compound  space group  case  functional  remark  result
V3Ga2N  P4132  -  PBEsol+DMFT  -  long-time d-shell moment in the paramagnet (maximum over sites) 0.233 μ_B; maximum short-time (τ = 0) d-shell moment 1.843 μ_B
Sc2SiTe  R-3m  -  DFT (r2SCAN)  -  lattice parameter a 3.996 Å; c lattice constant 20.11 Å
α-AlF3  R-3c  O substituting for F, 1 in 24  DD-RSH-CAM  -  calculated energy of the lowest unoccupied state relative to the highest occupied state 9.938 eV; total spin moment per cell 1 μ_B; max. atomic spin moment ms 0.785 μ_B
rhombohedral Ba2BiTaO6  -  point defect Cr_{Bi}, 1 in 4  r2SCAN+rVV10  doubtful: it includes the strain energy of another functional's geometry  substitution energy E_sub -2.30 eV